1. one W atom on a substrate-free 1T-TiS$_2$ single layer with an isolated S vacancy in the upper atomic plane of S, where it lands from above, in a periodic sheet of 47 atoms: r2SCAN+rVV10 WF, atom side 5.34 eV
2. Ag [Fm$\bar{3}$m], unsupported 1.42-nm-thick nanosheet with (111) faces, made, 6 atomic layers: RPBE on rescaled r2SCAN geometries (remark: this method missed its lab check on elements' work functions) electron work function 4.22 eV